Computed values

TaNb2Ge (space group I-4, #82) was studied in r²SCAN, where its L* value equals 78, its a* (CIELAB colour) equals 1, its yellowness (b*) equals 2 and its C*ab equals 2.

Hf2Ni2InBi (space group I-42d, #122) was studied in r²SCAN, where its In 5p orbital occupancy per atom equals 2.6, its normalized first moment of the occupied In 5p projected density of states about the VBM equals -2.23 eV, its Bi 6s orbital occupancy per atom equals 1.6, its normalized first moment of the occupied Bi 6s projected density of states about the VBM equals -11.90 eV, its Bi 6p orbital occupancy per atom equals 3.6 and its normalized first moment of the occupied Bi 6p projected density of states about the VBM equals -3.64 eV.

Within r²SCAN, Sc3RuIr2 (space group P-3m1, #164) is found to have a calculated E_gap of 0.0 eV.

Na2PuSnTe4 (space group P2/m, #10) was studied in r2SCAN+rVV10, where its average volume of sodium atoms by Bader partitioning equals 10.2 Å3, its average volume of plutonium atoms by Bader partitioning equals 23.0 Å3, its average volume of tin atoms by Bader partitioning equals 23.4 Å3 and its average volume of tellurium atoms by Bader partitioning equals 46.5 Å3.

Within r²SCAN, SrHf15O31 (space group P1) is found to have a conduction-band density-of-states effective mass of 3.5 m₀, an effective density of states for electrons at T = 300 K of 1.7e+20 cm⁻³, a CB1–CB2 separation of 0.92 eV, an effective mass (holes) of 8.0 m₀, a hole DOS effective mass of 7.7 m₀ and a 300 K effective density of valence-band states NV of 5.4e+20 cm⁻³.

Within r2SCAN+rVV10, C6H12N4OS (space group P-1, #2) is found to have a N 2p orbital occupancy per atom of 3.3, a normalized first moment of the occupied N 2p projected density of states about the VBM of -5.11 eV, a S 3p orbital occupancy per atom of 4.4 and a normalized first moment of the occupied S 3p projected density of states about the VBM of -1.51 eV.

Within r2SCAN+U, Bi2MnPdO6 (space group R3, #146) is found to have an electron effective mass m* of 1.30 m₀.

BaAgIn2Pb (space group I4mm) was studied in r²SCAN, where its mean Bader charge on barium atoms equals 1.28 e, its mean Bader charge on silver atoms equals -0.59 e, its mean Bader charge on indium atoms equals 0.01 e and its mean Bader charge on lead atoms equals -0.72 e.

Within r²SCAN, TlInAs2O7 (space group P-1, #2) is found to have an electron effective mass m* of 1.90 m₀.

Within r2SCAN+rVV10, Na6BaI8 (space group Fm-3m) is found to have a valence-band separation Ev1 − Ev2 of 0.00 eV.

Ca6ZnIn (space group I4/mmm, #139) was studied in r²SCAN, where its bulk modulus B0 equals 24 GPa.

Ni5CuZn2 (space group Pbam, #55) was studied in r²SCAN, where its magnetic polarization J equals 0.28 T and its spin polarization of the density of states at the Fermi level equals -64 %.